Calculated properties

| Crystal | Space group | Case | Method | Result | experiment |
|---|---|---|---|---|---|
| LuScHfO5 | Cmc21 | vanadium atom occupying a Hf lattice site, substitution level 1/4 | PBEsol | total spin magnetic moment of the cell 1 Bohr magnetons; largest local magnetic moment (spin contribution) 0.774 Bohr magnetons | - |
| NaScBi2O6 | R3 | - | SevenNet-0 (machine-learned potential) | formation energy -1.79 eV atom⁻¹ | - |
| ordered Mg0.125Cd0.125Hg0.75S | P-42m | Te atom occupying a S lattice site (next to 1 Cd and 3 Hg), substitution level 1/16 | PBEsol | substitutional energy 0.44 eV | - |
| LaBi2AlO6 | R3 | neutral La-on-Bi antisite (site 1 of 2), 30-atom cell, from the pure elements | r2SCAN+rVV10 | defect formation energy -5.82 eV | - |
| V6IrAl | Pm-3 | - | PBEsol | density of states within about 0.4 eV of the Fermi energy 0.974 states/eV per atom | - |
| Fe2Co2Ni | R3m | - | r²SCAN | formation energy 0.02 eV atom⁻¹ | - |
| Sc3RuGa2Al3 | P31m | Sn atom occupying a Ga lattice site, substitution level 1/6 | r2SCAN+SOC | density of states within about 0.4 eV of the Fermi energy 0.455 states/eV per atom | - |
| In5GaSe4S2 | P3m1 | Cl atom occupying a S lattice site (site 2 of 2), substitution level 1/6 | r2SCAN+D3(BJ) | substitutional energy 0.93 eV | - |
| ordered Hf0.5Zr0.25Ti0.25O2 | C2/m | neutral Hf vacancy defect, 36 atoms per supercell | optB86b-vdW+U | total spin magnetic moment of the cell 3.909 Bohr magnetons; largest local magnetic moment (spin contribution) 0.494 Bohr magnetons | - |
| Na2CdTiO4 | I-4 | F atom occupying an O lattice site, substitution level 1/16 | r²SCAN | unit-cell edge length a 5.093 Å; c-axis lattice parameter 9.402 Å; average distance from the dopant site to its nearest neighbor 1.937 Å; volume change per atom 1.778 % | - |
| SrCaAu2Zn2 | P-3m1 | (11-20) surface, 4.5 Å film | r²SCAN | vacuum work function 3.15 eV | - |
| WAlO4 | C2/m | Zn substituting for Al, 16.7% Zn | r²SCAN | total spin magnetic moment of the cell 1 Bohr magnetons; largest local magnetic moment (spin contribution) 0.254 Bohr magnetons | - |
| R-Nb2O5 | - | Si atom occupying an O lattice site (next to 2 Nb), substitution level 1/30 | HSE06 | calculated widest DOS gap near the Fermi level E_F 2.352 eV; calculated E_gap (HOMO-LUMO) 0.595 eV; total spin magnetic moment of the cell 0.000 Bohr magnetons; largest local magnetic moment (spin contribution) 0.000 Bohr magnetons | undoped Nb2O5 (phase not stated): band gap 3.4 eV (approximate) |
| CaPd4P2 | P42/mnm | - | MACE-MPA-0 (machine-learned potential) | formation energy -0.74 eV atom⁻¹ | - |
| MgCd2SSe2(100) surface | Cmc21 | film 18.9 angstroms in thickness | HSE03 | ionization energy 6.65 eV | - |
| Cd5ZnS3Se3 | R3 | - | r2SCAN+D3(BJ)-ATM | calculated widest DOS gap near the Fermi level E_F 1.230 eV; calculated E_gap (HOMO-LUMO) 1.230 eV | - |